DFT results

slab model of the antipolar orthorhombic Pbca Hf0.5Zr0.5O2 (100) surface (free-standing, 6 cation layers), indexed on a 10.0 × 5.2 × 5.1 Å cell, Hf and Zr in alternate planes, at +3% biaxial strain, bare | r²SCAN+rVV10 (remark: not checked against measurements; the k-mesh can miss a band edge) | mean IE of the two faces: 7.42 eV | electron affinity averaged over both surfaces: 3.51 eV | computed bandgap (counting any surface states): 3.91 eV
freestanding HfO2 membrane with (010) faces and 6 cation layers, derived from the monoclinic P21/c polymorph, with 1 HCl taken up on each face per 26 Å² cell | HSE06 on r²SCAN+rVV10 geometries (remark: not checked against measurements; sensitive to the arrangement of H; the k-mesh can miss a band edge) | mean IE of the two faces: 8.64 eV | electron affinity averaged over both surfaces: 3.28 eV | computed bandgap (counting any surface states): 5.36 eV
freestanding ZrO2 membrane with (-111) faces and 5 cation layers, derived from the monoclinic P21/c polymorph, with 2 H2O taken up on each face per 44 Å² cell | r²SCAN+rVV10 (remark: not checked against measurements; sensitive to the arrangement of H; the k-mesh can miss a band edge) | mean IE of the two faces: 6.61 eV | electron affinity averaged over both surfaces: 2.38 eV | computed bandgap (counting any surface states): 4.23 eV